DFT results

When GaSe (phase not stated) is measured, the refractive index is 3 (at 514 nm) and the size of the birefringence is 0.35 (single crystal, approximate). With r2SCAN with independent particles and HSE06's gap, at long wavelengths, we obtain for gamma′-GaSe (gap: HSE06, wavelength: 589, thickness: 500) a n(0) (IPA) of 2.71 and a long-wavelength birefringence in the independent-particle approximation of 0.031.

Calculations on BaSrTh2N4 [P-6m2] (gap: HSE06, wavelength: 589, thickness: 500) with r2SCAN+rVV10 with independent particles and HSE06's gap, at long wavelengths yield a n(0) (IPA) of 2.63 and a long-wavelength birefringence in the independent-particle approximation of 0.043.

With r2SCAN+rVV10 with independent particles and r2SCAN+rVV10's gap, at long wavelengths, we obtain for CsCuZrSe$_{3}$ [Cmcm] (gap: own, wavelength: 589, thickness: 500) a n(0) (IPA) of 3.06 and a long-wavelength birefringence in the independent-particle approximation of 0.740.

Calculations on HfGeAs$_{2}$Te$_{6}$ [Cm] (gap: G0W0, wavelength: 1064, thickness: 500) with r2SCAN+rVV10 with independent particles and G0W0's gap, at long wavelengths yield a n(0) (IPA) of 4.26 and a long-wavelength birefringence in the independent-particle approximation of 0.616.

Calculations on Li$_{2}$AlO$_{2}$F [P$\bar{3}$m1] (gap: HSE06, wavelength: 589, thickness: 500) with r2SCAN with independent particles and HSE06's gap, at long wavelengths yield a n(0) (IPA) of 1.58 and a long-wavelength birefringence in the independent-particle approximation of 0.017.

Calculations on CaLuAgS$_{3}$ [C2/m] (gap: HSE06, wavelength: 589, thickness: 500) with PBEsol with independent particles and HSE06's gap, at long wavelengths yield a n(0) (IPA) of 2.65 and a long-wavelength birefringence in the independent-particle approximation of 0.051.

Calculations on SbSBr [P21/m] (gap: own, wavelength: 589, thickness: 500) with r2SCAN+D4 with independent particles and r2SCAN+D4's gap, at long wavelengths yield a n(0) (IPA) of 2.80 and a long-wavelength birefringence in the independent-particle approximation of 0.566.

As measured, K3B6O10Cl (R3m) has a size of the birefringence of 0.0464 (single crystal, at 1064 nm, minimum deviation). Calculations on K$_{3}$B$_{6}$O$_{10}$Cl [R3m] (gap: HSE06, wavelength: 532, thickness: 500) with r2SCAN with independent particles and HSE06's gap, at long wavelengths yield a n(0) (IPA) of 1.56 and a long-wavelength birefringence in the independent-particle approximation of 0.039.

With r2SCAN with independent particles and HSE06's gap, at long wavelengths, we obtain for antifluorite Li$_{2}$S (gap: HSE06, wavelength: 589, thickness: 500) a n(0) (IPA) of 1.94 and a long-wavelength birefringence in the independent-particle approximation of 0.000.

Experiment gives Si3N4 (phase not stated) a refractive index of 2.1 (single crystal, 298 K, bulk crystalline). Calculations on γ-Si$_{3}$N$_{4}$ [Fd$\bar{3}$m] (gap: HSE06, wavelength: 589, thickness: 500) with r2SCAN with independent particles and HSE06's gap, at long wavelengths yield a n(0) (IPA) of 2.16 and a long-wavelength birefringence in the independent-particle approximation of 0.000.

Calculations on SrRe$_{2}$O$_{8}$ [P4/nnc] (gap: own, wavelength: 589, thickness: 500) with r2SCAN with independent particles and r2SCAN's gap, at long wavelengths yield a n(0) (IPA) of 1.83 and a long-wavelength birefringence in the independent-particle approximation of 0.005.

Calculations on LiInHfBr$_{6}$ [R3] (gap: HSE06, wavelength: 589, thickness: 500) with r2SCAN with independent particles and HSE06's gap, at long wavelengths yield a n(0) (IPA) of 2.01 and a long-wavelength birefringence in the independent-particle approximation of 0.095.